[r²SCAN+SOC] ZnCu₃Ca₂Ge₄ (space group #115), neutral Cu vacancy (VCu) (4-fold site), 30-atom simulation cell: average DOS within approximately ±0.4 eV of the Fermi level = 0.332 states/eV per atom
[r2SCAN] SnPtCa (space group #189), (10-10) surface, 12.7-Å-thick slab: average DOS within approximately ±0.2 eV of the Fermi level = 0.452 states/eV per atom
[HSE06] Nb₂CN (space group #44): average DOS within approximately ±0.4 eV of the Fermi level = 0.398 states/eV per atom
[r2SCAN] KPtF₆ (potassium hexafluoroplatinate(V)) (space group #166): lattice parameter a = 7.505 angstrom, lattice constant c = 7.282 angstrom, D_calc = 4.883 g/cm3, average nearest-neighbour interatomic distance = 2.012 angstrom, minimum interatomic distance = 1.898 angstrom
[HSE06] NbAlC₂ (space group #166), (11-20) surface, 9.3-Å-thick slab: theoretical VBM–CBM gap = 0.0 eV
[r2SCAN] cubic strontium titanate, Y incorporated on the Ti sublattice (YTi), 1/8 substitution (remark: doubtful): total spin moment per cell = 0.332 μ_B, maximum spin magnetic moment on a single atom = 0.031 μ_B
[HSE06] Ga₄In₂N₅As (space group #143), neutral In vacancy (VIn) (4-fold site), 36-atom simulation cell: theoretical E_gap (HOMO-LUMO) = 0.586 eV, total spin moment per cell = 3 μ_B, maximum spin magnetic moment on a single atom = 0.664 μ_B
[r²SCAN+D3(BJ)] Zn₄BeSe₃Te₂ (space group #44), Al incorporated on the Zn sublattice (AlZn) (site 2 of 4), 1/12 substitution: ΔE_sub = 1.6 eV
[PBEsol] In3Al2Sb5 (space group I-4m2), (100) surface, 4.5 Å film: valence band maximum below the vacuum level = 4.9 eV
[r²SCAN+rVV10] CuBa₂O₄ (space group #139), Ag incorporated on the Cu sublattice (AgCu), 1/5 substitution (remark: doubtful: it includes the strain energy of another functional's geometry): ΔE_sub = 1.1 eV
[HSEsol] CaTaNO2 (space group I4/mcm), (100) surface, 5.4 Å film: E_vac − E_CBM = 2.2 eV
[TASK] TiZnSiO₅ (space group #9), Al incorporated on the Si sublattice (AlSi), 1/4 substitution: total spin moment per cell = 1 μ_B, maximum spin magnetic moment on a single atom = 0.708 μ_B